When the decomposition of surface-bound CH4 to surface-bound CH3 and hydrogen adatom on Ru(10-11) is calculated with RPBE//rev-vdW-DF2 (remark: the reactant is unbound in this method, so this means little), the activation barrier from the adsorbed reactant is 0.73 eV.